Computed values

| Crystal | Case | Theory | Remark | Closest gallium–silicon distance, charge state +1 [Å] | Displacement of Ga from the lattice site in charge state +1 [Å] |
|---|---|---|---|---|---|
| c-elemental silicon | Ga_Si | DD-RSH-CAM | this charge state isn't settled | 2.37 | 0.05 |